ruthenium metal (Ru) (No. 194), ordered P-for-Ru substitution (1 per 16 Ru sites), neutral Ru15P cell of symmetry Pm, in tension along [0001], other stresses relaxed; DFT (r2SCAN) (remark: not checked against measurements; run without spin, though a magnetic state lies lower at the highest stress; the cell distorts with no load, and only one orientation of that was followed; earlier instabilities weren't tested; the pure host has one before its peak); ideal strength in tension (first peak of the true stress vs. strain curve): 30.9 GPa; nominal tensile strain at the stress maximum: 10 %; solute-induced relative change in the host's ideal strength in tension: -32.0 %
cobalt monoaluminide (CoAl) (No. 221), in tension along [100], other stresses relaxed; DFT (r2SCAN) (remark: this method missed its lab check; run without spin, though a magnetic state lies lower at the highest stress; in r2SCAN an instability sets in before the peak); ideal strength in tension (first peak of the true stress vs. strain curve): 48.5 GPa; ratio of theoretical strength to Young's modulus (σ$_{th}$/E): 0.172
perfect crystal of fcc Cu, pulled normal to (114) at 0 K with the lateral lattice held and no shear, in its smallest cell, which allows no slip; DFT (r2SCAN) (remark: not checked against measurements); ideal tensile strength (maximum normal stress): 23.9 GPa
cobalt metal (Co) (No. 194), under a constant hydrostatic tension of 2 GPa, in tension along [0001], other stresses relaxed, stress and strain counted from the hydrostatic state; DFT (PBEsol) (remark: not checked against measurements; in PBEsol an instability sets in before the peak); ideal strength in tension (first peak of the true stress vs. strain curve): 38.9 GPa; nominal tensile strain at the stress maximum: 25 %
titanium mononitride (TiN) (No. 225), ordered Mo-for-Ti substitution (1 per 8 Ti sites), neutral Ti7MoN8 cell of symmetry Fm-3m, in tension along [100], other stresses relaxed; RPBE (remark: not checked against measurements; earlier instabilities weren't tested; the pure host has one before its peak); ideal strength in tension (first peak of the true stress vs. strain curve): 28.2 GPa; nominal tensile strain at the stress maximum: 12.5 %
indium(III) arsenide (InAs) (No. 216), under a constant hydrostatic tension of 2 GPa, in tension along [111], other stresses relaxed, stress and strain counted from the hydrostatic state; DFT (r2SCAN) (remark: not checked against measurements); ideal strength in tension (first peak of the true stress vs. strain curve): 8.03 GPa; nominal tensile strain at the stress maximum: 14.1 %